DFT results

HSE06 on r2SCAN geometries gives an O atom (bonded to 2 In, 1 Ga and 1 Zn; 3.99 Å from the defect) at an O vacancy (charge 0; the missing O was bonded to 1 Ga and 2 Zn; nearest metals Zn at 1.5 Å, Ga at 1.6 Å, Zn at 1.8 Å, Zn at 3.4 Å and In at 3.6 Å) in amorphous In-Ga-Zn-O (In:Ga:Zn = 1:1:4) (remark: such values missed their lab check; a learned potential made the glass) a ¹⁷O C_Q of 3.65 MHz.
PBEsol ΔSCF on r2SCAN+rVV10 geometries predicts that a surface Ir atom (bonded to 9 Ir, and to N of the adsorbate; 1.1 Å below the adsorbate-free surface's top heavy atom) beside intact adsorbed NMe3 on Ir(111)-(2×2) with 0.25 ML of O in fcc sites (coverage 0.98 per nm²) (remark: its lab check passed, but had no case like this) has a BE(Ir 4f7/2) relative to the Fermi edge with single-line experimental calibration of 60.41 eV and an Ir 4f7/2 BE shift from the substrate signal of -0.40 eV.
PBEsol predicts that wurtzite AlN alloyed with Li and Ta at 16.7% and 16.7% of the cation sites, respectively (stress-free, one quasi-random Al32Li8Ta8N48 cell, single domain) (remark: not checked against measurements) has an e31 piezoelectric coefficient of -0.69 C/m2, an e15 piezoelectric coefficient of -0.12 C/m2 and a thin-film piezoelectric stress constant e31,f (clamped) of -4.92 C/m2.
PBEsol ΔSCF on r2SCAN+rVV10 geometries predicts that a Cl atom (bonded to O of the surface) of reacted Cl2 (split into Cl (on O) and Cl (on Hf)) on bare, unpassivated (1̄11) surface of the monoclinic polymorph of HfO₂ (coverage 0.76 per nm²) (remark: its lab check passed, but had no case like this; other products may be lower; less sure, as electrons probably drifted into a level that the hole pulls down) has a Cl 2p3/2 BE (vs. E_vac of the adsorbate-free surface, one-point calibration to experiment) of 205.87 eV.
r2SCAN + T-matrix gives Mo on C's site in 4H-SiC (P63mc) (4H polytype, hexagonal (h) C site, neutral, Mo relaxed off the site, like an interstitial beside a vacancy) (remark: not checked against measurements) a phonon frequency at the scattering resonance of 5.1 THz.
LAK on r2SCAN geometries gives an In atom (neighbours O at 2.09, 2.09, 2.13, 2.20, 2.37 and 2.38 Å; nearest metal Ga at 3.25 Å; 2.84 Å from the defect) at interstitial H (charge 0; as H on metal; nearest metals In at 2.1 Å, Ga at 2.7 Å, In at 2.8 Å, In at 3.2 Å and Ga at 3.2 Å) in amorphous In-Ga-O with In:Ga = 2:1 (remark: a learned potential made the glass; the structure isn't a minimum in HSE06; this form is never the stable one in HSE06) a s-channel spin population in the atom's projector augmented-wave sphere of -0.002 electrons, a p-orbital spin population in the atom's PAW sphere of -0.001 electrons and a net spin of d character in the atom's projector augmented-wave sphere of 0.002 electrons.
ωB97M-V//ωB97X-D3(BJ) predicts that the gas-phase dissociative electron attachment e⁻ + YBr2 → YBr⁻ + Br (remark: not checked against measurements) has a thermochemical threshold at 0 K of 3.56 eV.
LAK on r2SCAN geometries gives an O atom (bonded to 2 In and 1 Ga; 3.93 Å from the defect) at interstitial H (charge -1; as H on metal; nearest metals Zn at 1.7 Å, In at 1.9 Å, Zn at 2.7 Å, In at 2.9 Å and Ga at 3.3 Å) in a-InGaZnO₄ (remark: such values missed their lab check; a learned potential made the glass; usually not the lowest form at this charge; includes a lasting rearrangement of the glass) a ¹⁷O C_Q of 5.38 MHz.
unimolecular rate theory on PBE0-D3(BJ) predicts that gaseous PtCl2 (10 Pa in 100 Pa of N2) (remark: the same calculation in ωB97M-V missed its lab check on main-group rates; spin-orbit coupling is treated only roughly) has a log10 of the upper limit to the total single-step unimolecular decomposition rate in s⁻¹ at 100 °C of -37.3, a log10 of the upper limit to the total single-step unimolecular decomposition rate in s⁻¹ at 200 °C of -27.2, a log10 of the upper limit to the total single-step unimolecular decomposition rate in s⁻¹ at 300 °C of -20.7 and a log10 of the upper limit to the total single-step unimolecular decomposition rate in s⁻¹ at 400 °C of -16.1.
DLPNO-CCSD(T)/CBS//B3LYP-D4 plus ωB97M-V/SMD solvation predicts that HCl-mediated In–As bond scission in the InAs model cluster In(OH)₂(H₂O)-AsH₂ in water (3 further explicit waters, etchant at 1 mol/L, its parts already together, a path on which the metal first binds the new group) (remark: this method missed its lab check; includes the metal's uptake of water; the metal may hold too few waters) has a Gibbs free energy of the reactant complex relative to the separated reactants at 25 °C of -53.3 kJ mol⁻¹, a free energy of the In–Cl bond-forming transition state TS1 relative to the isolated reactants at 25 °C of -35.3 kJ mol⁻¹, a free energy of intermediate 1 (bond not yet cleaved, new ligand other than water bound to the metal) at 25 °C with respect to the separated reactants of -78.2 kJ mol⁻¹, a Gibbs energy ΔG of transition state 2 (transfer of hydrogen) relative to the infinitely separated reactants at 25 °C of 29.8 kJ mol⁻¹, a G_rel of intermediate 2 after coordination of a new non-water ligand to the metal and before bond cleavage (25 °C, reference: separated reactants) of -26.2 kJ mol⁻¹ and a free energy of the third transition state (In-As bond breaking) with respect to the isolated reactants at 25 °C of -12.0 kJ mol⁻¹.
LDA on rescaled PBEsol geometries predicts that the close-packed steps (A and B in turn) on the (0001) surface of Ru (P63/mmc) (unreconstructed, one layer high, from the vicinal (01-14) surface with terraces 4.7 Å wide, mean of two alternating steps) (remark: the same calculation in r2SCAN+rVV10 missed its lab check) has a step energy per repeat unit along the edge of 664 meV and a step energy per unit length of 248.2 meV/Å.
optB88-vdW//r2SCAN+rVV10 predicts that the reaction Si-[C3H9Si]* + Hf(NMe2)4 → Si-Hf(NMe2)3* + [C3H9Si]NMe2* (Hf(NMe2)4 = tetrakis(dimethylamido)hafnium) at a full inhibitor layer of (dimethylamino)trimethylsilane (bound by SiMe3(NMe2) → SiC3H9* + C2H6N*; 1.3 per nm²) on bare C54-TiSi₂(001) slab (1.57 nm² cell) (remark: not checked against measurements; other bonds change too; the slab has a lower form) has a TS energy relative to separated reactants of 1.00 eV, an ETS − EIS, with the adsorbed state as initial state (IS) of 1.92 eV and an energy of the adsorbed products relative to the separated reactants of -0.81 eV.
harmonic transition-state theory on r2SCAN+rVV10//rev-vdW-DF2 predicts that CH₂CCHCCH* dissociation to CH₂CCH* + CHC* on RuAl(100)-Al (remark: the same calculation in rev-vdW-DF2 missed its lab check on barriers) has a log₁₀ of the forward rate constant kf (s⁻¹) at 200 °C of -1.5, a log₁₀ of the forward rate constant kf (s⁻¹) at 300 °C of 1.1, a log₁₀ of the forward rate constant kf (s⁻¹) at 400 °C of 3.0, a common logarithm of the rate constant of the back reaction in s⁻¹ per site, at 300 °C and unit coverages of 6.6 and a log10 of the reactive sticking coefficient at 300 °C of 0.0.
LAK on r2SCAN geometries predicts that a Zn atom (bonded to 4 O; 3.64 Å from the defect) at interstitial H (charge +1; as a hydroxyl; nearest metals Zn at 2.4 Å, Zn at 2.5 Å, Zn at 2.5 Å, Zn at 2.6 Å and Zn at 2.7 Å) in amorphous In-Zn-O with In:Zn = 1:5 (remark: such values missed their lab check; a learned potential made the glass; includes a lasting rearrangement of the glass) has a ⁶⁷Zn NQCC (C_Q) of 25.2 MHz.
HSE06 on r2SCAN geometries predicts that rhombohedral InGaZnO₄ (R3m) with W substituting for 25% of the Zn (3.1×10²¹ dopants per cm³) (crystal with Ga and Zn in separate layers, periodic array of neutral dopants, at the undoped r2SCAN lattice, site symmetry m, no spin-orbit coupling) (remark: this method missed its lab check; another form is close in energy, and other methods may prefer it) has a c-axis optical effective mass of the undoped host at the same electron density in the rigid-band approximation of 1.05 m₀ and a m*_opt ⊥ c (undoped host, rigid bands, same n) of 0.532 m₀.
ωB97M-V/SMD//B3LYP-D4 gives the third intermediate in the aqueous cleavage of the Ge-N bond of Ge(OH)3-NHGe(OH)3 (a cluster model of the oxidised surface of a nitride of Ge) by OH⁻ (3 further explicit waters, etchant at 1 mol/L, associative path; at this point: adduct) a WBI(Ge–N_leaving) of 0.33, a net atomic charge of the germanium centre from intrinsic atomic orbitals of 1.66 e and a leaving N atom charge (IAO) of -0.91 e.